Q: What does PBE+D3 give for Cd5 Hg1 S6 (space group Cm, no. 8)?
A: The reciprocal of the direction-averaged inverse hole effective mass is 0.240 m_e.